Compound  Space group  Theory  ρ [g/cm^3]  E_compound − E_competing phases [meV atom⁻¹]  Crystal binding energy relative to isolated atoms [eV per atom]  Density of states at the Fermi energy [per eV per atom]
VRu4Ga3  I4/mmm, No. 139  DFT-r2SCAN  10.30  1  5.25  0.66